Simulation summary

[binary-encounter-Bethe (BEB) theory on Hartree-Fock orbitals with an ωB97M-V threshold] gaseous Ru(OAc), name: (acetato)ruthenium (remark: not checked against measurements; Hartree-Fock's electronic state may differ from DFT's): total ionization cross section at an incident electron energy of 8 eV = 0.00393 Å², total ionization cross section at an incident electron energy of 10 eV = 0.290 Å², total ionization cross section at an incident electron energy of 12 eV = 0.833 Å², total ionization cross section at an incident electron energy of 15 eV = 2.20 Å², total ionization cross section at an incident electron energy of 20 eV = 4.87 Å², total ionization cross section at an incident electron energy of 30 eV = 8.80 Å²
[binary-encounter-Bethe (BEB) theory on Hartree-Fock orbitals with an ωB97M-V threshold] gaseous MoCpMe2, name: (cyclopentadienyl)dimethylmolybdenum (remark: not checked against measurements; Hartree-Fock's electronic state may differ from DFT's; a ground state's spin is unsure): total ionization cross section at an incident electron energy of 8 eV = 0.146 Å², total ionization cross section at an incident electron energy of 10 eV = 0.596 Å², total ionization cross section at an incident electron energy of 12 eV = 1.81 Å², total ionization cross section at an incident electron energy of 15 eV = 4.13 Å², total ionization cross section at an incident electron energy of 20 eV = 8.91 Å², total ionization cross section at an incident electron energy of 30 eV = 15.6 Å²
[binary-encounter-Bethe (BEB) theory on Hartree-Fock orbitals with an ωB97M-V threshold] gaseous Cu(acac)(CNMe), name: (acetylacetonato)(methyl isocyanide)copper (remark: not checked against measurements; its ionization threshold is unsure; Hartree-Fock's electronic state may differ from DFT's): total ionization cross section at an incident electron energy of 8 eV = 0.142 Å², total ionization cross section at an incident electron energy of 10 eV = 0.652 Å², total ionization cross section at an incident electron energy of 12 eV = 1.23 Å², total ionization cross section at an incident electron energy of 15 eV = 2.64 Å², total ionization cross section at an incident electron energy of 20 eV = 6.58 Å², total ionization cross section at an incident electron energy of 30 eV = 13.3 Å²
[binary-encounter-Bethe (BEB) theory on Hartree-Fock orbitals with an ωB97M-V threshold] gaseous GeH(NMe2)2, name: bis(dimethylamido)hydridogermanium (remark: not checked against measurements): total ionization cross section at an incident electron energy of 8 eV = 0.220 Å², total ionization cross section at an incident electron energy of 10 eV = 0.681 Å², total ionization cross section at an incident electron energy of 12 eV = 1.43 Å², total ionization cross section at an incident electron energy of 15 eV = 3.04 Å², total ionization cross section at an incident electron energy of 20 eV = 7.04 Å², total ionization cross section at an incident electron energy of 30 eV = 13.2 Å²
[binary-encounter-Bethe (BEB) theory on Hartree-Fock orbitals with an ωB97M-V threshold] gaseous NbOBr, name: bromooxoniobium (remark: not checked against measurements; Hartree-Fock's electronic state may differ from DFT's): total ionization cross section at an incident electron energy of 8 eV = 0.00294 Å², total ionization cross section at an incident electron energy of 10 eV = 0.244 Å², total ionization cross section at an incident electron energy of 12 eV = 0.766 Å², total ionization cross section at an incident electron energy of 15 eV = 2.36 Å², total ionization cross section at an incident electron energy of 20 eV = 4.87 Å², total ionization cross section at an incident electron energy of 30 eV = 7.76 Å²
[binary-encounter-Bethe (BEB) theory on Hartree-Fock orbitals with an ωB97M-V threshold] gaseous HfCp(OMe)2, name: (cyclopentadienyl)dimethoxohafnium (remark: not checked against measurements; Hartree-Fock's electronic state may differ from DFT's): total ionization cross section at an incident electron energy of 8 eV = 0.663 Å², total ionization cross section at an incident electron energy of 10 eV = 1.38 Å², total ionization cross section at an incident electron energy of 12 eV = 2.51 Å², total ionization cross section at an incident electron energy of 15 eV = 4.69 Å², total ionization cross section at an incident electron energy of 20 eV = 9.30 Å², total ionization cross section at an incident electron energy of 30 eV = 16.4 Å²
[binary-encounter-Bethe (BEB) theory on Hartree-Fock orbitals with an ωB97M-V threshold] gaseous MoCp(allyl)(CO)2, name: (allyl)dicarbonyl(cyclopentadienyl)molybdenum (remark: not checked against measurements; Hartree-Fock's electronic state may differ from DFT's): total ionization cross section at an incident electron energy of 8 eV = 0.217 Å², total ionization cross section at an incident electron energy of 10 eV = 1.04 Å², total ionization cross section at an incident electron energy of 12 eV = 2.60 Å², total ionization cross section at an incident electron energy of 15 eV = 4.96 Å², total ionization cross section at an incident electron energy of 20 eV = 10.2 Å², total ionization cross section at an incident electron energy of 30 eV = 18.7 Å²
[binary-encounter-Bethe (BEB) theory on Hartree-Fock orbitals with an ωB97M-V threshold] gaseous ScF, name: scandium monofluoride (remark: not checked against measurements; its ionization threshold is unsure; Hartree-Fock's electronic state may differ from DFT's; spin-contaminated): total ionization cross section at an incident electron energy of 8 eV = 0.619 Å², total ionization cross section at an incident electron energy of 10 eV = 1.39 Å², total ionization cross section at an incident electron energy of 12 eV = 2.00 Å², total ionization cross section at an incident electron energy of 15 eV = 2.62 Å², total ionization cross section at an incident electron energy of 20 eV = 3.52 Å², total ionization cross section at an incident electron energy of 30 eV = 4.49 Å²
[binary-encounter-Bethe (BEB) theory on Hartree-Fock orbitals with an ωB97M-V threshold] gaseous ScCp, name: (cyclopentadienyl)scandium (remark: not checked against measurements; Hartree-Fock's electronic state may differ from DFT's): total ionization cross section at an incident electron energy of 8 eV = 1.60 Å², total ionization cross section at an incident electron energy of 10 eV = 2.91 Å², total ionization cross section at an incident electron energy of 12 eV = 4.32 Å², total ionization cross section at an incident electron energy of 15 eV = 5.99 Å², total ionization cross section at an incident electron energy of 20 eV = 8.85 Å², total ionization cross section at an incident electron energy of 30 eV = 12.6 Å²
[binary-encounter-Bethe (BEB) theory on Hartree-Fock orbitals with an ωB97M-V threshold] gaseous InMePh, name: methyl(phenyl)indium (remark: not checked against measurements): total ionization cross section at an incident electron energy of 8 eV = 0.239 Å², total ionization cross section at an incident electron energy of 10 eV = 0.879 Å², total ionization cross section at an incident electron energy of 12 eV = 2.12 Å², total ionization cross section at an incident electron energy of 15 eV = 4.19 Å², total ionization cross section at an incident electron energy of 20 eV = 8.31 Å², total ionization cross section at an incident electron energy of 30 eV = 14.1 Å²
[binary-encounter-Bethe (BEB) theory on Hartree-Fock orbitals with an ωB97M-V threshold] gaseous Ir(dmae), name: (2-dimethylaminoethoxo)iridium (remark: not checked against measurements; Hartree-Fock's electronic state may differ from DFT's): total ionization cross section at an incident electron energy of 8 eV = 0.632 Å², total ionization cross section at an incident electron energy of 10 eV = 1.75 Å², total ionization cross section at an incident electron energy of 12 eV = 3.07 Å², total ionization cross section at an incident electron energy of 15 eV = 5.25 Å², total ionization cross section at an incident electron energy of 20 eV = 9.49 Å², total ionization cross section at an incident electron energy of 30 eV = 15.8 Å²
[binary-encounter-Bethe (BEB) theory on Hartree-Fock orbitals with an ωB97M-V threshold] gaseous ZrOBr, name: bromooxozirconium (remark: not checked against measurements; Hartree-Fock's electronic state may differ from DFT's): total ionization cross section at an incident electron energy of 8 eV = 0.150 Å², total ionization cross section at an incident electron energy of 10 eV = 0.521 Å², total ionization cross section at an incident electron energy of 12 eV = 1.06 Å², total ionization cross section at an incident electron energy of 15 eV = 2.76 Å², total ionization cross section at an incident electron energy of 20 eV = 5.25 Å², total ionization cross section at an incident electron energy of 30 eV = 8.01 Å²